Simulation summary

Compound; System; Functional; Remark; Formation energy per atom relative to the bulk metal [eV]; Average binding energy per atom of the supported cluster, free-atom reference (positive = bound) [eV]
cluster of 6 Re atoms on a MoSe2 monolayer; lowest-energy structure found, unreacted with the surface; r²SCAN+rVV10; this method missed its lab check; 3.29; 4.67